Crystal	Symmetry	Case	Functional	Remark	Result
amorphous HfO2 with 6.7 OH per nm²	-	(cyclopentadienyl)tris(dimethylamido)hafnium adsorbed on a full inhibitor layer of bis(dimethylamino)dimethylsilane (bound by SiMe2(NMe2)2 + H* → SiC4H12N* + C2H7N; 1.7 per nm²), less one molecule per cell,, 1.19 nm² cell, gas at 10 Pa	transition-state theory on rev-vdW-DF2//r2SCAN+rVV10	not checked against measurements; one patch of a glass that a learned potential made; with estimated vibrations	log₁₀ of the equilibrium fractional surface coverage of the undissociated molecule at 250 °C, reactions excluded -4.1
NaBa2O	Cmme	r²SCAN geometry, a < c < b setting	HSE06 + Boltzmann transport with a constant mean free path	not checked against measurements; without dispersion, so weakly bound layers or chains may lie too far apart	transverse orbital magnetoresistance ratio averaged over three axes for field times mean free path of 100 T nm 2.0 %; transverse orbital magnetoresistance ratio averaged over three axes for field times mean free path of 1000 T nm 49 %; ordinary (orbital) longitudinal magnetoresistance averaged over three axes at a field–mean-free-path product of 100 T nm 0.85 %; ordinary (orbital) longitudinal magnetoresistance averaged over three axes at a field–mean-free-path product of 1000 T nm 18 %